formula, space group, case, theory, calculated bandgap energy [eV], observed
scheelite-type BaMoO4, I41/a, -, B3PW91, 6.01, "optical gap 4.3 eV (scheelite, powder, solid-state synthesis at 900 C, crystallite size 154 nm, UV-Vis absorption)"
orthorhombic La4PtO8, "Cmmm, no. 65", lattice fixed to that of La4NiO8, DFT-HSE06, 2.90, -